Q: What does TASK give for V_O near the SiO<sub>2</sub>/4H-SiC(1-100) interface (4.4 Å into the amorphous SiO2 from interface 1, at a site bonded to 2 Si) (remark: one site in one model; a metastable level in HSE06; the same calculation in HSE06 missed its lab check)?
A: The transition level above valence band of 4H-SiC (+2/+1) is 0.85 eV.

Task: estimate the TASK result for a near-interface V_Si at Al<sub>2</sub>O<sub>3</sub>/4H-SiC(0001) (0.8 Å into the 4H-SiC from interface 1, the Si face, (0001), of 4H-SiC against Al2O3, at a site bonded to 3 C + 1 O) (remark: one site in one model; a metastable level in HSE06; the defect moves or rebonds away from this site; a broken-symmetry spin state; the same calculation in HSE06 missed its lab check).
Answer: transition level above valence band of 4H-SiC (+1/0) 1.96 eV